* TaMoSSe₃ in P-3m1, P = 8 GPa: BEEF-vdW N(E) within ~0.4 eV of E_F 0.355 states/eV per atom
* MnRu₂Ga in R-3m, +1.5% biaxial strain in (10-10), no Poisson relaxation: PBEsol N(E) within ~0.4 eV of E_F 0.505 states/eV per atom, max. atomic spin moment m_s 2.600 μB, strain energy 10.46 meV/atom, mean in-plane stress (negative in compression) 8.255 GPa
* Li2TaO3 in C2/m, Immm order: r2SCAN N(E) within ~0.4 eV of E_F 0.173 states/eV per atom, relative energy vs. C2/m ordering -5.006 meV/atom
* Hf₁₅Ru in Pm-3m: LDA N(E) within ~0.4 eV of E_F 1.379 states/eV per atom
* ZrMo₂S₈ in C2/m: rev-vdW-DF2 N(E) within ~0.4 eV of E_F 0.316 states/eV per atom
* Ni₂Co₃RuSi₄ in Fmm2: OFR2 N(E) within ~0.4 eV of E_F 0.661 states/eV per atom
* MnFePtNi in Pmmm, +1.5% biaxial strain in (001), no Poisson relaxation: PBEsol N(E) within ~0.4 eV of E_F 0.916 states/eV per atom, max. atomic spin moment m_s 3.197 μB, strain energy 6.952 meV/atom, mean in-plane stress (negative in compression) 5.889 GPa
* Mg₂GdCu in I4/mmm: LDA (VWN) N(E) within ~0.4 eV of E_F 1.086 states/eV per atom, max. atomic spin moment m_s 7.067 μB
* NbSTe in Cm: r²SCAN+rVV10 N(E) within ~0.4 eV of E_F 0.626 states/eV per atom
* GdAg₂In in Pm-3m: r2SCAN N(E) within ~0.4 eV of E_F 0.524 states/eV per atom, spin polarisation near the Fermi level 26.66 %, max. atomic spin moment m_s 7.104 μB
* La₄IrO₇ in C2/m, P = 6 GPa: vdW-DF-cx N(E) within ~0.4 eV of E_F 0.243 states/eV per atom
* Ag12Ga3Sn in P4/mmm: r²SCAN+D3(BJ) N(E) within ~0.4 eV of E_F 0.295 states/eV per atom
* Co₂Ni₉As in P4/mmm, -2.4% biaxial strain in (001), no Poisson relaxation: v2-sregTM N(E) within ~0.4 eV of E_F 1.034 states/eV per atom, spin polarisation near the Fermi level -59.34 %, max. atomic spin moment m_s 1.798 μB
* BiNi₈CuSn₂ in P3m1: r²SCAN+rVV10 N(E) within ~0.4 eV of E_F 0.699 states/eV per atom
* Y₄Pt₄GaSn in P4/m: OFR2 N(E) within ~0.4 eV of E_F 0.564 states/eV per atom
* MnAl₂Ga in P6₃/mmc, parallel spin configuration: MGGAC N(E) within ~0.4 eV of E_F 0.452 states/eV per atom, spin polarisation near the Fermi level -61.81 %, max. atomic spin moment m_s 2.266 μB